We ran HSE06 on r2SCAN geometries on a Ga atom (neighbours O at 1.82, 1.87 and 1.89 Å; nearest metal Ga at 2.83 Å; 1.71 Å from the defect) with the most spin in its sphere at an O vacancy (charge +1; the missing O was bonded to 3 Ga and 1 Zn; nearest metals Ga at 1.7 Å, Ga at 2.1 Å, Ga at 2.1 Å, Zn at 2.7 Å and Ga at 3.5 Å) in a-Ga-Zn-O (cation ratio Ga:Zn = 5:1) (remark: a learned potential made the glass; this form is never the stable one in HSE06) and found that its Ns↑ − Ns↓ in the atom's PAW sphere is 0.084 electrons, its p contribution to the atom's net spin in its projector augmented-wave (PAW) sphere is 0.103 electrons and its spin-up minus spin-down d occupation in the atom's PAW sphere is 0.014 electrons.
When an O atom (neighbours Ga at 1.89 Å (which has 4 O), Ga at 1.98 Å (4 O), In at 2.15 Å (5 O), In at 2.39 Å (6 O); 2.85 Å from the defect) at an O vacancy (charge +1; the missing O was bonded to 1 In, 2 Ga and 1 Zn; nearest metals Ga at 1.8 Å, In at 2.3 Å, Zn at 2.7 Å, Ga at 2.8 Å and Zn at 3.2 Å) in a-In–Ga–Zn–O with cation ratio In:Ga:Zn = 1:4:1 is calculated with HSE06 on r2SCAN geometries (remark: a learned potential made the glass; this form is never the stable one in HSE06), the Ns↑ − Ns↓ in the atom's PAW sphere is 0.011 electrons and the p contribution to the atom's net spin in its projector augmented-wave (PAW) sphere is 0.065 electrons.
When an H atom (neighbours Ga at 1.64 Å (which has 4 O), In at 2.07 Å (5 O); nearest O at 2.49 and 2.49 Å) at an O vacancy holding one H (charge 0; as H on metal; the missing O was bonded to 2 In, 1 Ga and 1 Zn; nearest metals Ga at 2.1 Å, In at 2.2 Å, Zn at 2.3 Å, In at 2.3 Å and Zn at 3.3 Å) in amorphous InGaZnO₄ is calculated with HSE06 on r2SCAN geometries (remark: a learned potential made the glass; the structure isn't a minimum in HSE06; it may ionize in a larger cell; this form is never the stable one in HSE06), the Ns↑ − Ns↓ in the atom's PAW sphere is 0.007 electrons.
We ran r2SCAN on an In atom (neighbours O at 2.15, 2.18, 2.24, 2.24, 2.24 and 2.27 Å; nearest metal Ga at 3.16 Å; 5.03 Å from the defect) at an O vacancy holding one H (charge 0; as H on metal; the missing O was bonded to 1 In, 2 Ga and 1 Zn; nearest metals In at 1.8 Å, Ga at 2.0 Å, Zn at 2.2 Å, Ga at 2.5 Å and Ga at 3.5 Å) in amorphous In-Ga-Zn oxide (In:Ga:Zn = 3:2:1) (remark: a learned potential made the glass; it may ionize in a larger cell; this form is never the stable one in HSE06) and found that its Ns↑ − Ns↓ in the atom's PAW sphere is 0.003 electrons, its p contribution to the atom's net spin in its projector augmented-wave (PAW) sphere is 0.002 electrons and its spin-up minus spin-down d occupation in the atom's PAW sphere is 0.001 electrons.
When an O atom (neighbours Zn at 1.97 Å (which has 4 O), Zn at 1.98 Å (4 O), Zn at 2.02 Å (4 O), Zn at 2.05 Å (4 O); 2.67 Å from the defect) at interstitial H (charge 0; as H on metal; nearest metals Zn at 1.7 Å, Zn at 1.8 Å, Zn at 3.0 Å, Zn at 3.2 Å and Zn at 3.3 Å) in a-Ga-Zn-O (cation ratio Ga:Zn = 1:5) is calculated with r2SCAN (remark: a learned potential made the glass; this form is never the stable one in HSE06), the Ns↑ − Ns↓ in the atom's PAW sphere is 0.002 electrons and the p contribution to the atom's net spin in its projector augmented-wave (PAW) sphere is 0.070 electrons.
We ran HSE06 on r2SCAN geometries on an In atom (neighbours O at 2.09, 2.20, 2.21, 2.21, 2.25 and 2.27 Å; nearest metal Zn at 3.03 Å; 3.64 Å from the defect) at an O vacancy (charge +1; the missing O was bonded to 2 In and 2 Zn; nearest metals Zn at 2.0 Å, In at 2.0 Å, In at 2.4 Å, Zn at 2.8 Å and In at 3.4 Å) in a-In–Ga–Zn–O with cation ratio In:Ga:Zn = 2:1:3 (remark: a learned potential made the glass; it may ionize in a larger cell; this form is never the stable one in HSE06) and found that its Ns↑ − Ns↓ in the atom's PAW sphere is 0.004 electrons, its p contribution to the atom's net spin in its projector augmented-wave (PAW) sphere is 0.000 electrons and its spin-up minus spin-down d occupation in the atom's PAW sphere is 0.000 electrons.
When a Zn atom (neighbours O at 1.87, 2.00, 2.12, 2.18 and 2.33 Å; nearest metal Zn at 2.88 Å; 2.84 Å from the defect) at interstitial H (charge 0; as H on metal; nearest metals Zn at 1.7 Å, Zn at 1.7 Å, Ga at 2.8 Å, Zn at 2.8 Å and Zn at 3.1 Å) in amorphous In-Ga-Zn oxide (In:Ga:Zn = 1:3:6) is calculated with HSE06 on r2SCAN geometries (remark: a learned potential made the glass; the structure isn't a minimum in HSE06; this form is never the stable one in HSE06), the Ns↑ − Ns↓ in the atom's PAW sphere is -0.001 electrons, the p contribution to the atom's net spin in its projector augmented-wave (PAW) sphere is -0.001 electrons and the spin-up minus spin-down d occupation in the atom's PAW sphere is 0.000 electrons.
When a Zn atom (neighbours O at 1.96, 1.98, 2.02, 2.07 and 2.45 Å; nearest metal Ga at 2.93 Å; 2.88 Å from the defect) at interstitial H (charge 0; as H on metal; nearest metals Zn at 1.7 Å, In at 1.9 Å, In at 2.8 Å, Zn at 2.9 Å and Zn at 3.0 Å) in a-In–Ga–Zn–O with cation ratio In:Ga:Zn = 3:1:2 is calculated with HSE06 on r2SCAN geometries (remark: a learned potential made the glass; the structure isn't a minimum in HSE06; this form is never the stable one in HSE06), the Ns↑ − Ns↓ in the atom's PAW sphere is -0.003 electrons, the p contribution to the atom's net spin in its projector augmented-wave (PAW) sphere is -0.002 electrons and the spin-up minus spin-down d occupation in the atom's PAW sphere is 0.002 electrons.
When an In atom (neighbours O at 2.12, 2.13, 2.13, 2.17 and 2.21 Å; nearest metal In at 3.07 Å; 3.92 Å from the defect) at an O vacancy (charge +1; the missing O was bonded to 1 In and 3 Zn; nearest metals Zn at 1.7 Å, Zn at 2.3 Å, Zn at 2.4 Å, In at 2.6 Å and Zn at 3.3 Å) in a-In-Zn-O (cation ratio In:Zn = 1:5) is calculated with HSE06 on r2SCAN geometries (remark: a learned potential made the glass; this form is never the stable one in HSE06), the Ns↑ − Ns↓ in the atom's PAW sphere is 0.001 electrons, the p contribution to the atom's net spin in its projector augmented-wave (PAW) sphere is 0.001 electrons and the spin-up minus spin-down d occupation in the atom's PAW sphere is 0.001 electrons.
When an In atom (neighbours O at 2.09, 2.11 and 2.27 Å; nearest metal In at 3.20 Å; 2.19 Å from the defect) with the most spin in its sphere at an O vacancy (charge +1; the missing O was bonded to 3 In and 1 Zn; nearest metals In at 2.2 Å, In at 2.2 Å, Zn at 2.7 Å, In at 2.8 Å and Zn at 3.7 Å) in a-In–Ga–Zn–O with cation ratio In:Ga:Zn = 10:1:1 is calculated with r2SCAN (remark: a learned potential made the glass; this form is never the stable one in HSE06), the Ns↑ − Ns↓ in the atom's PAW sphere is 0.145 electrons, the p contribution to the atom's net spin in its projector augmented-wave (PAW) sphere is 0.088 electrons and the spin-up minus spin-down d occupation in the atom's PAW sphere is -0.001 electrons.
When a Ga atom (neighbours O at 1.83, 1.83, 1.84 and 1.88 Å; nearest metal Zn at 2.84 Å; 1.45 Å from the defect) at an O vacancy (charge +1; the missing O was bonded to 3 Ga; nearest metals Ga at 1.5 Å, Ga at 2.2 Å, Ga at 2.6 Å, Zn at 3.3 Å and Ga at 3.3 Å) in a-Ga-Zn-O (cation ratio Ga:Zn = 2:1) is calculated with HSE06 on r2SCAN geometries (remark: a learned potential made the glass; this form is never the stable one in HSE06), the Ns↑ − Ns↓ in the atom's PAW sphere is 0.002 electrons, the p contribution to the atom's net spin in its projector augmented-wave (PAW) sphere is 0.005 electrons and the spin-up minus spin-down d occupation in the atom's PAW sphere is 0.002 electrons.
When an O atom (neighbours In at 2.08 Å (which has 5 O), In at 2.21 Å (6 O), In at 2.27 Å (4 O), In at 2.35 Å (6 O); 3.32 Å from the defect) at an O vacancy (charge +1; the missing O was bonded to 3 In; nearest metals In at 2.0 Å, In at 2.1 Å, In at 2.5 Å, In at 3.4 Å and In at 3.7 Å) in amorphous In₂O₃ is calculated with LAK on r2SCAN geometries (remark: a learned potential made the glass; this form is never the stable one in HSE06), the Ns↑ − Ns↓ in the atom's PAW sphere is 0.004 electrons and the p contribution to the atom's net spin in its projector augmented-wave (PAW) sphere is 0.064 electrons.